1. rhombohedral KTl2Ag3S3 (No. 167), gap: HSE06, wavelength: 2000, thickness: 500: r2SCAN+rVV10 with independent particles and HSE06's gap independent-particle electronic dielectric constant 8.21
2. tetragonal CaPd2Si2 (No. 139): DFT-r2SCAN G 47 GPa, E 123 GPa
3. TaI4 (Cmc21): r2SCAN+rVV10 D_calc 6.34 g/cm³, decomposition energy (negative if stable) 8 meV atom⁻¹, crystal binding energy relative to isolated atoms 3.36 eV atom⁻¹
4. elpasolite-type Cs2KAgF6: DFT-r2SCAN D_calc 4.48 g/cm³, decomposition energy (negative if stable) -61 meV atom⁻¹, crystal binding energy relative to isolated atoms 3.41 eV atom⁻¹